DFT results

- MgNi₆Ga₈ in R3̄: DFT (PBEsol) formation energy from the elements -0.42 eV atom⁻¹
- IrRhCo2 in I-4m2: vdW-DF-cx (remark: doubtful: it includes the strain energy of another functional's geometry) formation energy from the elements 0.04 eV atom⁻¹
- SrPdSb in P6̄m2: PET-OMat-S (machine-learned potential) formation energy from the elements -0.90 eV atom⁻¹
- ScGaNb₂O₈ in P1̄: DFT (r2SCAN) formation energy from the elements -3.00 eV atom⁻¹
- Cu₄Al₄S₄TeSe₃ in Pm: hybrid DFT (HSE06) formation energy from the elements -0.77 eV atom⁻¹
- Pb4Cd2S3Se3 in C2/m: DFT (LDA) (remark: doubtful: it includes the strain energy of another functional's geometry) formation energy from the elements -0.51 eV atom⁻¹
- Bi4Si3O12 in I-43d: BEEF-vdW formation energy from the elements -2.09 eV atom⁻¹
- Ba₆IrPtAu₂ in R3: hybrid DFT (HSE06) formation energy from the elements -0.50 eV atom⁻¹
- Hf₄Ag₃AuCu₁₆ in P4̄3m: DFT (r2SCAN) formation energy from the elements -0.18 eV atom⁻¹
- PtGeSe in Pca2₁: DFT (PBEsol) formation energy from the elements -0.60 eV atom⁻¹
- Ti₂TaBi in P4/mmm: hybrid DFT (HSE06) (remark: doubtful: it includes the strain energy of another functional's geometry) formation energy from the elements -0.14 eV atom⁻¹
- Ag₅Cu₂ in C2/m: PET-OMAD-S (machine-learned potential) formation energy from the elements 0.05 eV atom⁻¹
- Mg3Ir2CuIn3 in P-62m: r²SCAN+D3(BJ)-ATM formation energy from the elements -0.26 eV atom⁻¹
- TiCo6Al5 in Cmmm: BLYP (remark: doubtful: it includes the strain energy of another functional's geometry) formation energy from the elements -0.57 eV atom⁻¹
- CuNb₂Se₆ in C2/m, sheet, 1L: r²SCAN+D3(BJ)-ATM formation energy from the elements -0.63 eV atom⁻¹
- Rh₂Ni in Pmmn: r²SCAN+rVV10 formation energy from the elements 0.04 eV atom⁻¹
- Cs₄SnPb₃Br₁₂ in I4/m: hybrid DFT (HSE06) formation energy from the elements -1.43 eV atom⁻¹
- Mn₅PtC₂ in Immm: DFT (PBEsol) formation energy from the elements -0.14 eV atom⁻¹
- ZnSbI in Cmcm, sheet, 1L: DFT (LDA) (remark: doubtful: it includes the strain energy of another functional's geometry) formation energy from the elements -0.39 eV atom⁻¹
- NbV2Ru6Zn3 in Immm: PET-OMAD-S (machine-learned potential) formation energy from the elements -0.23 eV atom⁻¹
- SrNi₂F₆ in P3̄1m: DFT (r2SCAN) formation energy from the elements -2.90 eV atom⁻¹
- CaZn₂Sb₂ in Amm2: PET-OMat-S (machine-learned potential) formation energy from the elements -0.38 eV atom⁻¹
- Mo₃PbO₈ in Immm: DFT (PBEsol) (remark: doubtful) formation energy from the elements -1.72 eV atom⁻¹
- SrPd₂ZnAl in I4̄m2: DFT (PBEsol) formation energy from the elements -0.60 eV atom⁻¹
- Cu4Ni2SiGeO10 in Cm: DFT (r2SCAN) formation energy from the elements -1.36 eV atom⁻¹
- AgC2S2O6F6 in P-1: rVV10 formation energy from the elements -1.29 eV atom⁻¹
- Hf₂Zr₄PtAu₃Ni₂Al₆ in Cm: DFT (r2SCAN) formation energy from the elements -0.78 eV atom⁻¹
- Y₆Rh₅Ga in Immm: rev-vdW-DF2 (remark: doubtful: it includes the strain energy of another functional's geometry) formation energy from the elements -0.80 eV atom⁻¹
- 2H-BaNiO₃: TM formation energy from the elements -1.88 eV atom⁻¹
- Co2AgCu3 in P3m1: rev-vdW-DF2 (remark: doubtful: it includes the strain energy of another functional's geometry) formation energy from the elements 0.14 eV atom⁻¹
- CaMgCu in P4/nmm: DFT (LDA) (remark: doubtful: it includes the strain energy of another functional's geometry) formation energy from the elements -0.08 eV atom⁻¹
- Ta₂RuCoNi₄ in Cmmm: rev-vdW-DF2 (remark: doubtful: it includes the strain energy of another functional's geometry) formation energy from the elements -0.34 eV atom⁻¹